First-principles data

At the WC level, CrFeCoSi (space group F-43m, No. 216) (remark: doubtful: it includes the strain energy of another functional's geometry) shows a formation energy of -0.25 eV atom⁻¹.
At the DFT-r2SCAN level, Ga2Al2S2Te3Se (space group P1, No. 1) shows a low-frequency dielectric constant of 9.6.
At the evGW0@r²SCAN level, AlBNP (space group Pmc21, No. 26) (+1.5% biaxial strain parallel to (100)) (remark: doubtful: the pseudopotential, basis or grid may have caused an error) shows a theoretical minimum direct band gap of 2.232 eV.
At the DFT-PBEsol level, MgAl2GeN4 (space group I-4) (remark: without LO-TO splitting) shows an ω_max(Γ) of 714 1/cm.